Simulation summary

MnNb8 (space group I4/mmm) / SevenNet-0 (machine-learned potential) / volume per atom: 17.6 Å^3/atom